Calculated properties

1. ordered PdSi₀.₅Ge₂.₅P₂ (P1, no. 1): HISS energy of mixing from PdSi3P2 and PdGe3P2 in the P1 structure 17.66 meV/atom